Computed values

FeNi5 in P-3m1, No. 164 was studied in EAM (force field), where its min. optical phonon freq. at Γ (imag. as negative) equals 81.45 1/cm. Within PBEsol, LiZnPS4 (lithium zinc thiophosphate) in I-4, No. 82 is found to have a calculated minimum vertical band gap of 2.971 eV. Within LDA, NbMoSe3Te in P3m1, No. 156 is found to have a density of states within about 0.4 eV of the Fermi energy of 0.442 states/eV per atom and a maximum local spin moment of 0.001 μ_B. Within PBE, AgInSeTe in I212121, No. 24 (-2.4% isotropic strain within the (001) plane) is found to have a lattice constant a of 6.198 angstrom, a cell length b of 6.274 angstrom, a c of 12.93 angstrom, a ρ of 5.672 g/cm^3, a mean nearest-neighbour distance of 2.697 angstrom and a shortest Te–X distance (X in the first shell) of 2.785 angstrom.